Simulation summary

1. γ-InSe (R3m) doped with Zn on 6.25% of the In sites (1.1×10²¹ cm⁻³), bulk layered crystal, periodic neutral dopants, site beside 3 Se and 1 In (lower half of its layer, along z), undoped r2SCAN+rVV10 lattice, site symmetry 3m, no SOC: TASK on r²SCAN+rVV10 geometries (remark: the same calculation in HSE06 missed its lab check; another form is close in energy, and other methods may prefer it; the mass is rough, as the band is strongly mixed) optical effective mass of the holes 0.677 m_e, unscreened plasma energy 1.47 eV